| Compound | Space group | Case | Method | Remark | Result |
|---|---|---|---|---|---|
| dissociation of adsorbed Rh(CH₂CHCH₂)₂ into adsorbed Rh(CH₂CHCH₂)(CH₂CHCH) and H on the Al/Rh-terminated RhAl(110) surface | - | - | rev-vdW-DF2 | this method puts whole depositions too far uphill | ΔEr (each adsorbed species calculated separately) -0.48 eV |
| rock salt Al0.75Sc0.25N with Y on 2.08% of the cation sites | - | stress-free, one quasi-random Al35Sc12YN48 cell | HSE06 on r2SCAN+rVV10 geometries | not checked against measurements | ΔEv relative to wurtzite (anion alignment) 1.20 eV; lowest unoccupied level relative to that of the wurtzite phase, aligned at the anions -0.87 eV |
| (110) face of silicon in which every outermost atom carries one hydrogen atom | - | reaction Si-H* + SiH3Cl → Si-SiH2Cl* + H2, simulation cell cross-section 1.25 nm² | ωB97M-V//r2SCAN+rVV10 | not checked against measurements | reaction energy to the adsorbed products, relative to the separated reactants -0.14 eV; reaction energy including product desorption, relative to the separated reactants -0.09 eV; gaseous product desorption energy 0.05 eV |
| NiSi | Pnma, no. 62 | Si-rich by 0.2 at.% | RPBE + transition-state theory with r2SCAN vibrations | the same calculation in r2SCAN missed its lab check on diffusion in compounds; a lower path may exist | Arrhenius activation energy of the a-axis net-transport diffusion coefficient (not the tracer one) of Si at 300 °C 1.99 eV; log₁₀ of the a-axis Si diffusivity for net mass transport (not the tracer diffusivity) in cm²/s at 100 °C -31.7; log₁₀ of the a-axis Si diffusivity for net mass transport (not the tracer diffusivity) in cm²/s at 300 °C -22.2; log₁₀ of the a-axis Si diffusivity for net mass transport (not the tracer diffusivity) in cm²/s at 400 °C -19.6 |
| SiBrCl₃* → SiCl₃* + Br* on the Si-terminated Mo₃Si(110) surface | - | - | r2SCAN+rVV10//rev-vdW-DF2 | the same calculation in rev-vdW-DF2 missed its lab check; DFT didn't follow the whole path | ETS relative to the gas-phase reactant -0.27 eV |
| Ru/1H-WS₂ free-standing monolayer with one S2 double vacancy, both S atoms of a column removed (one Ru atom) | - | - | HSE06+rVV10 on r2SCAN+rVV10 geometries | the same calculation in r2SCAN+rVV10 missed its lab check | E_sheet + E_free atom − E_sheet+atom at the most stable site 4.49 eV; energy relative to an adatom on the pristine sheet at its deepest site -2.26 eV |
| CsCl-type NiAl | - | Au substituting for Ni (AuNi) | DFT (r2SCAN) | not checked against measurements | Ω_rel 8.8 Å^3; strain derivative of the formation energy under tensile biaxial strain in the (001) plane -70 meV/%; strain derivative of the defect formation energy under uniaxial tension along [100] -21 meV/% |
| Ni₂Al₃ | P3̄m1, no. 164 | Mg substituting for Al (MgAl), Al site, Wyckoff position 2d | DFT (r2SCAN) | - | defect relaxation volume (180-site supercell) 4.4 Å^3; distance from the point-defect atom to the closest nickel atom 2.50 angstrom; Q_Bader(Mg), defect atom 1.57 e |
| gas-phase dissociative ionization e⁻ + CoCl2(SMe2) → CoCl(SMe2) + Cl⁺ + 2 e⁻ | - | - | r2SCAN-D4//ωB97X-D3(BJ) | not checked against measurements | Eth (thermochemical, 0 K) 16.66 eV |
| bare (110) face of molybdenum | - | reaction MoOF4 → MoOF3* + F* at a full inhibitor layer of butanethiol (bound by BuSH → C4H9S* + ½ H2; 5.9 per nm²), supercell area 1.54 nm², p_gas = 10 Pa | transition-state theory on optB88-vdW//r2SCAN+rVV10 | not checked against measurements; from a constrained structure, not a true saddle; its electronic state is in doubt; the adsorbed precursor is ionized, so this holds only at about one per cell; the inhibitors move aside, over an unknown barrier; the top may be a constrained point on the way into the layer; with estimated vibrations | Arrhenius activation energy at 400 °C, relative to the adsorbed state 1.79 eV; log10[k(400 °C)/s⁻¹] for the adsorbed precursor state reacting -1.2; log10 of the site-normalised forward rate (s⁻¹) at 400 °C, reverse step neglected -5.1 |
| initially bare m-HfO₂(1̄11) after substitution of 10.7 O/nm² by 2 F per O removed | - | 1.31 nm^2 surface supercell | HSE06//r2SCAN+rVV10 | a rebuilt layer, which a real surface needn't reach | HOMO level of the slab relative to vacuum -9.74 eV; LUMO level of the slab relative to vacuum -4.13 eV |
| HfSiO₄ | I4₁/amd, no. 141 | Si-on-Hf antisite defect (SiHf), charge +2, spin 1, about C1 symmetry, nucleus: Si with 4 O at 1.60 to 1.72 Å, 1.72 Å from the atom with the most spin | r2SCAN on HSE06 geometries | a lower, rearranged state exists | N↑ − N↓ in the atom's Voronoi cell -0.013 electrons |
| perovskite SrTiO₃ with 2 substitutional Sc_Ti and 1 V_O in 8 formula units | - | lowest-energy config. found, stress = 0, SG P1, pseudocubic a ≤ b ≤ c | DFT (PBEsol) | the same calculation in PBEsol on the r2SCAN+rVV10 structure missed its lab check | optical dielectric constant along the a axis 5.38; ε^∞_bb 5.47; optical permittivity ε∞ along c 5.16 |
| reaction Ru(cyclo[C(CH2)CHCHCHCH])(MeCp)* → Ru(MeCp)* + cyclo[C(CH2)CHCHCHCH]* on Ru(0001) | - | - | rev-vdW-DF2 | this method puts whole depositions too far uphill | ΔEr (each adsorbed species calculated separately) -0.88 eV |
| the gas-phase dissociative ionization e⁻ + Hf(SiH3)(OMe)3 → Hf(OMe)3⁺ + SiH3 + 2 e⁻ | - | - | PBE0-D3(BJ)//ωB97X-D3(BJ) | not checked against measurements | Eth (thermochemical, 0 K) 8.82 eV |
| an isolated pair of neutral Cr and Nb atoms | - | lowest electronic state found, relative to the separate atoms | scalar-relativistic LDA | not checked against measurements | V(r = 0.25 Å) 10084.8 eV; V(r = 0.3 Å) 6691.2 eV; V(r = 0.35 Å) 4450.4 eV; V(r = 0.4 Å) 3085.9 eV; V(r = 0.45 Å) 2214.0 eV; V(r = 0.5 Å) 1620.8 eV |
| electron-impact dissociative attachment of CrO₂Br gas forming CrOBr and O⁻ | - | - | B2GP-PLYP-D3(BJ)//ωB97X-D3(BJ) | not checked against measurements; the double hybrid and the other functionals disagree; spin-contaminated | Eth (thermochemical, 0 K) 4.37 eV |
| amorphous SiO2 with 1.4 free OH per nm² | - | etch step (*O)3Si(OH) + HF(g) + HF(g) → (*O)3SiF + HF(g) + H2O(g) (HF replacing OH, with a second HF as the proton's relay), at the Si that starts bonded to O at 1.62, O at 1.63, O at 1.65 and O at 1.66 Å, whose 1.62 Å bond breaks, 1.45 nm² cell | r2SCAN+rVV10 | not checked against measurements; one patch of a glass that a learned potential made; one site of one small amorphous model; the surface is metastable, as it has a lower form | combined adsorption energy E_ads of both molecules in the pre-reaction complex (negative if favourable) -1.46 eV; energy of reaction for infinitely separated reactants and products -0.40 eV; ΔE (separated reactants → adsorbed products) -0.95 eV; combined desorption energy of the two volatile products 0.56 eV |
| (N₂)_i in amorphous In–Ga–Zn–O (In:Ga:Zn = 2:1:3) | - | charge 0, as an N2 molecule, with N bonded to In at 2.60 Å, and N bonded to Zn at 2.42 Å | DFT (r2SCAN) | a learned potential made the glass | r(N–N) 1.099 angstrom; maximum harmonic wavenumber ν̃_max of the defect atoms, host held fixed 2311 cm^-1; mean Bader atomic charge QB of the specified N atoms -0.08 e |
| InGaZnO₄ (space group R3m) doped with 3.1×10²¹ cm⁻³ Lu on 25% of the Zn sites | - | Ga and Zn ordered into distinct layers, neutral dopants in a periodic supercell, r2SCAN lattice constants of the pristine crystal | DFT (r2SCAN) | not checked against measurements | mean normal strain (εxx + εyy + εzz)/3 on freeing the cell 1.207 %; Δc/c upon cell relaxation 1.731 %; lattice strain perpendicular to the c axis upon cell relaxation 0.945 %; dopant lattice expansion coefficient β = (Δa/a)/N 3.94 Å^3; theoretical ΔEg from dopant-induced strain only -0.153 eV |
| ZrSi2-type HfGe₂ | - | at the r2SCAN equilibrium geometry, lattice constants ordered c < a < b | HSE06 + Boltzmann transport with a constant mean free path | the same calculation in r2SCAN missed its lab check; so anisotropic that a polycrystal's value can lie far from the mean | Hall carrier density at 295 K from the absolute value of the average Hall coefficient 0.290 ×10²² cm⁻³; 295 K Hall mobility per nm of MFP 9.63 cm²/Vs |
| rock-salt MgO | - | Sb substituting for Mg (SbMg), q = +3, n_def = 1 × 10²⁰ cm⁻³, no scattering by free carriers | r2SCAN + T-matrix and Boltzmann transport | this method missed its lab check on dopants that give free carriers | lattice thermal conductivity κL at 300 K in the mass-only approximation for defect scattering 43.5 W/(m·K) |
| the gas-phase reaction WOCl4 + H2 → W(O)HCl3 + HCl | - | - | transition-state theory on PBE0-D3(BJ) | not checked against measurements | log10(k_obs/s⁻¹) under pseudo-first-order conditions, 100 Pa co-reactant, 200 °C -11.6; log10(k_obs/s⁻¹) under pseudo-first-order conditions, 100 Pa co-reactant, 300 °C -8.8; log10(k_obs/s⁻¹) under pseudo-first-order conditions, 100 Pa co-reactant, 400 °C -6.9 |
| amorphous 2:1:1 indium-gallium-zinc oxide | - | O atom (bonded to 3 In at 2.05 to 2.13 Å), defect-free, melt-quenched sample 6 | LAK on r2SCAN geometries | such values missed their lab check; a learned potential made the glass | ¹⁷O NMR quadrupolar coupling parameter C_Q 4.26 MHz |